According to HSE06, Nb$_6$IrPt [Pm$\bar{3}$, No. 200] (remark: doubtful: it includes the strain energy of another functional's geometry) has an energy of mixing from Nb3Pt and Nb3Ir in the Pm-3n structure of 0.951 meV/atom.